We ran r2SCAN+rVV10 on a complex of B-for-Al and Sc-for-Al substitutions at a (10-10)-plane 180° domain wall in the wurtzite phase of AlN (the zigzag inversion boundary IDB*, charge 0, defect at (0.333, 0.667, 0) and (-0.333, 0.333, -0.5) of the non-polar parent's cell, one defect per 93 Å² of wall) and found that its distance from B to its nearest bonded neighbour at the lowest-energy domain-wall site is 1.58 Å, its Bader atomic charge of B in the minimum-energy configuration at the domain wall is 2.20 e, its distance from Sc to its nearest bonded neighbour at the lowest-energy domain-wall site is 2.03 Å, its Bader atomic charge of Sc in the minimum-energy configuration at the domain wall is 1.89 e, its distance from B to its nearest bonded neighbour in the preferred domain is 1.59 Å and its q_Bader(B) in the preferred domain is 2.18 e.